- HfZrO4 in Pc, -2.4% uniaxial strain along [001]: SevenNet-0 (machine-learned potential) strain energy per atom 5.663 meV/atom, σ_uniaxial (tensile > 0) -6.597 GPa